* CaAl2Si2-type BaMg2As2: HSE06 computed Eg^dir 2.18 eV, calculated density 4.13 g/cm3
* sodium hydroselenide in Ama2: HSE06 computed Eg^dir 3.75 eV
* Co2 Mn1 S4 in Fd-3m: PBE computed Eg^dir 0.49 eV
* CsAgWSe4 in I-4: HSEsol computed Eg^dir 2.33 eV, calculated density 5.78 g/cm3, formation energy ΔEcp relative to the most competing phases 56 meV/atom
* Ba1 La1 O4 Sc1 in Cmcm: HSE06 computed Eg^dir 4.82 eV
* RbMn2AsS in Cmmm: HSE06 computed Eg^dir 2.10 eV
* RbCa2InBr6 in Amm2: HSE06 computed Eg^dir 4.45 eV
* Na2CdTe in Fm-3m: r²SCAN+rVV10 computed Eg^dir 0.24 eV